Q: What does HSE06 on r2SCAN geometries give for a Ga atom (bonded to 4 O; 3.57 Å from the defect) at an O vacancy holding two H (charge 0; as two H on metals; the missing O was bonded to 1 In, 1 Ga and 1 Zn; nearest metals Ga at 1.7 Å, Zn at 1.8 Å, In at 2.7 Å, Zn at 2.8 Å and In at 3.5 Å) in InGaZnO$_{4}$ in a low-density amorphous state at 5.24 g/cm³ (remark: such values missed their lab check; a learned potential made the glass)?
A: The C_Q(⁷¹Ga) is 11.0 MHz.